First-principles data

Crystal; Space group; Functional; Remark; Result
Y₂FeC₂; C2/m, no. 12; r2SCAN; the crystal is unstable; energy liberated by reaction with solid Al 1.58 eV per Al atom
monoclinic HfO₂ (111)/trigonal Ge₃N₄ (101̄0); -; r2SCAN+rVV10 with HSE06 band edges; -; "band offset VBM(HfO₂) − VBM(Ge₃N₄) -1.88 eV; band offset CBM(HfO₂) − CBM(Ge₃N₄) -0.0343 eV"
P4/nmm CaHBr(001) on I-42d CuGaSe2(110); -; r2SCAN+rVV10 with HSE06 band edges; -; "band offset VBM(CaHBr) − VBM(CuGaSe₂) -1.86 eV; band offset CBM(CaHBr) − CBM(CuGaSe₂) 1.93 eV"
BaCu₂O₂; I4₁/amd, no. 141; r2SCAN; -; formation enthalpy -1.50 eV atom⁻¹
6H SiC(0001)B on I4/m Ba2CaWO6(101); -; r2SCAN+rVV10; -; "interfacial work of separation 3.00 J m⁻²; shortest interfacial contact distance 1.62 Å; interface dipole (ID) 4.22 eV"
trigonal MgCl₂ (0001)/rhombohedral RbLaO₂ (0001); -; r2SCAN+rVV10 with HSE06 band edges; -; "band offset VBM(MgCl₂) − VBM(RbLaO₂) -6.14 eV; band offset CBM(MgCl₂) − CBM(RbLaO₂) -3.89 eV"
orthorhombic BiVO₄ (010) covered by cubic Au (111), coincidence cell 2; -; r2SCAN+rVV10 with HSE06 band edges; this method failed a lab check: a barrier's change between two metals on one substrate; "Schottky barrier Φ_n 0.471 eV; Schottky barrier Φ_p 3.08 eV"
hexagonal Zr₂N₂S (0001) covered by orthorhombic ScSi (010); -; r2SCAN+rVV10 with HSE06 band edges; this method failed a lab check: a barrier's change between two metals on one substrate; "Schottky barrier Φ_n -0.141 eV; Schottky barrier Φ_p 1.57 eV"
orthorhombic P (010) with an orthorhombic InOF (011) overlayer; -; r2SCAN+rVV10; -; "interfacial work of separation 0.335 J m⁻²; shortest interfacial contact distance 2.69 Å; interface dipole (ID) 0.266 eV"
orthorhombic Al₂TiO₅ (010) with a cubic YH₂ (111) overlayer; -; r2SCAN+rVV10; -; "shortest interfacial contact distance 1.75 Å; interface dipole (ID) -1.81 eV"
Pnma PbCl2(001) on I-42d SiO2(110); -; r2SCAN+rVV10 with HSE06 band edges; -; "band offset VBM(PbCl₂) − VBM(SiO₂) 1.82 eV; band offset CBM(PbCl₂) − CBM(SiO₂) -1.75 eV"
tetragonal TeO₂ (101)/trigonal HfSe₂ (0001), coincidence cell 2; -; r2SCAN+rVV10 with HSE06 band edges; -; "band offset VBM(TeO₂) − VBM(HfSe₂) -1.01 eV; band offset CBM(TeO₂) − CBM(HfSe₂) 2.11 eV"
hexagonal BeO (112̄0) with a cubic NdPdBi (110) overlayer; -; r2SCAN+rVV10; -; "interfacial work of separation 0.636 J m⁻²; shortest interfacial contact distance 2.66 Å; interface dipole (ID) 0.339 eV"
monoclinic ZrO₂ (111̄) with a cubic Ta (100) overlayer; -; r2SCAN+rVV10; -; "shortest interfacial contact distance 2.11 Å; interface dipole (ID) 0.218 eV"
1L PtS₂ on an IrTe₂ electrode; -; r2SCAN+rVV10 with HSE06 band edges; this method failed a lab check: a barrier's change between two contacts, against spectra; "Schottky barrier Φ_n 0.868 eV; Schottky barrier Φ_p 1.78 eV"
monolayer MoTeS stacked on monolayer W₀.₂₅Mo₀.₇₅S₂; -; r2SCAN+rVV10; -; "binding energy per unit area 17.9 meV/Å^2; interface spacing 3.35 Å; interfacial dipole shift 0.0575 eV"
In₀.₅₆₂₅Ga₀.₄₃₇₅As₀.₃₇₅P₀.₆₂₅/In₀.₉₃₇₅Ga₀.₀₆₂₅As₀.₅P₀.₅ heterostructure grown on InP(001); -; HSE06+SOC; -; "band offset CBM(In₀.₉₃₇₅Ga₀.₀₆₂₅As₀.₅P₀.₅) − CBM(In₀.₅₆₂₅Ga₀.₄₃₇₅As₀.₃₇₅P₀.₆₂₅) -0.206 eV; band offset VBM(In₀.₅₆₂₅Ga₀.₄₃₇₅As₀.₃₇₅P₀.₆₂₅) − VBM(In₀.₉₃₇₅Ga₀.₀₆₂₅As₀.₅P₀.₅) -0.0181 eV; computed bandgap of In₀.₅₆₂₅Ga₀.₄₃₇₅As₀.₃₇₅P₀.₆₂₅ 1.08 eV; computed bandgap of In₀.₉₃₇₅Ga₀.₀₆₂₅As₀.₅P₀.₅ 0.854 eV"
GaAs/Ga₀.₃₁₂₅In₀.₆₈₇₅P heterostructure grown on GaAs(001); -; HSE06+SOC; -; "band offset CBM(In₀.₆₈₇₅Ga₀.₃₁₂₅P) − CBM(GaAs) -0.00774 eV; band offset VBM(GaAs) − VBM(In₀.₆₈₇₅Ga₀.₃₁₂₅P) 0.374 eV; computed bandgap of GaAs 1.30 eV; computed bandgap of Ga0.3125In0.6875P 1.67 eV"
KNbO3/LaAl0.25Lu0.75O3 on KNbO3(001); -; a dielectric-dependent hybrid+SOC; this method failed a lab check: barrier for electrons; band offset CBM(LaAl₀.₂₅Lu₀.₇₅O₃) − CBM(KNbO₃) 3.86 eV
cubic Cu (100) with an orthorhombic IrSi (011) overlayer, coincidence cell 2; -; r2SCAN+rVV10; -; "interfacial work of separation 3.06 J m⁻²; shortest interfacial contact distance 2.21 Å; junction contact potential 0.197 eV"
tetragonal ZnSiAs₂ (110) with a tetragonal Si₃Ge (112) [diamond structure (110)] overlayer; -; r2SCAN+rVV10; -; "interfacial work of separation 2.45 J m⁻²; shortest interfacial contact distance 2.34 Å; interface dipole (ID) 0.196 eV"
tetragonal CdZnTe₂ (100) [zincblende (110)] with a TiSi₂ (111) [Fddd] overlayer; -; r2SCAN+rVV10; this method failed a lab check: work of separation; interfacial work of separation 0.641 J m⁻²
Fm-3m KF(100) on P63/mmc MoTe2(0001); -; r2SCAN+rVV10 with HSE06 band edges; -; "band offset VBM(KF) − VBM(MoTe₂) -2.86 eV; band offset CBM(KF) − CBM(MoTe₂) 4.33 eV"
R-3m Ba3Nb2O8(01-12) on I-42d CuGaS2(101); -; r2SCAN+rVV10 with HSE06 band edges; -; "band offset VBM(Ba₃Nb₂O₈) − VBM(CuGaS₂) -2.36 eV; band offset CBM(Ba₃Nb₂O₈) − CBM(CuGaS₂) 1.65 eV"